{"formula": "CH3C(CH2)CH3(a) → CH3C(CH2)CH2(a) + H(a) on the Ru(10-15) facet", "xc": "rev-vdW-DF2", "transition-state C–H bond length for the bond being broken [angstrom]": 1.40, "imaginary frequency of the transition state (magnitude, rigid slab) [cm⁻¹]": 660, "net QTAIM charge on the adsorbate in the transition state [e]": -0.21, "zero-point energy contribution to the forward activation barrier [eV]": -0.11}